First-principles data

Q: What does GFN1-xTB (tight binding) give for Ga2AlPAs2 (P3m1)?
A: The lowest optical phonon at the zone centre (negative if imaginary) is 45.75 cm⁻¹.

Experiment gives unstrained CdS (P63mc) a thermal conductivity of 20 W/(m K) (300 K, approximate). Experiment gives unstrained CdS (greenockite, P63mc) a thermal conductivity of 14 W/(m K) (in the basal plane). Experiment gives unstrained CdS (wurtzite, P63mc) a thermal conductivity of 0.2 W/(cm K), or 20 W/(m K) (along c).
Q: What does DFT-r2SCAN give for wurtzite cadmium sulphide (strained +1.5% in shear between [0001] and [1-100])?
A: The lowest optical phonon at the zone centre (negative if imaginary) is 42.00 cm⁻¹, the mean lattice thermal conductivity at 300 K is 13.49 W/(m K), the lattice thermal conductivity across the c axis at 300 K is 13.30 W/(m K), the lattice thermal conductivity along the c axis at 300 K is 13.87 W/(m K) and the mean lattice thermal conductivity at 300 K with a single isotope of each element is 14.15 W/(m K).

Task: estimate the PET-MAD-S 1.6 (machine-learned potential) result for ZrNbCGa (P-3m1).
Answer: lowest optical phonon at the zone centre (negative if imaginary) 80.21 cm⁻¹

Task: estimate the r2SCAN+D3(BJ) result for BiGeSe3 (R-3, No. 148).
Answer: lowest optical phonon at the zone centre (negative if imaginary) 31.14 cm⁻¹

Q: What does SevenNet-l3i5+D3(BJ) (machine-learned potential) give for CdKRbSe4Zn2 (Cm, No. 8)?
A: The lowest optical phonon at the zone centre (negative if imaginary) is 35.39 cm⁻¹.

Q: What does DFT-PBEsol give for AlFeMnPt (F-43m, No. 216)?
A: The lowest optical phonon at the zone centre (negative if imaginary) is 188.9 cm⁻¹.

Q: What does EAM (force field) give for AgAl7 (Pmmm, No. 47)?
A: The lowest optical phonon at the zone centre (negative if imaginary) is 56.88 cm⁻¹.

Task: estimate the CHGNet 0.3.0 (machine-learned potential) result for Au5Ta (C2/m, No. 12) (+3% (001) biaxial strain).
Answer: lowest optical phonon at the zone centre (negative if imaginary) 16.31 cm⁻¹

Q: What does DFT-PBEsol give for TiTaGaC (P-3m1) (-3% biaxial strain in the (0001) plane)?
A: The lowest optical phonon at the zone centre (negative if imaginary) is 77.99 cm⁻¹.

Task: estimate the PET-OMat-S+D3(BJ) (machine-learned potential) result for ordered GaP0.4As0.4Sb0.2 (R3m, No. 160).
Answer: lowest optical phonon at the zone centre (negative if imaginary) 36.73 cm⁻¹

Task: estimate the DFT (LDA) result for lead monoxide (PbO) (P6_3mc, No. 186).
Answer: lowest optical phonon at the zone centre (negative if imaginary) 22.46 cm⁻¹

Task: estimate the DFT-HSE06 result for Co2ScSn (Fm-3m, No. 225) (remark: doubtful).
Answer: lowest optical phonon at the zone centre (negative if imaginary) 152.8 cm⁻¹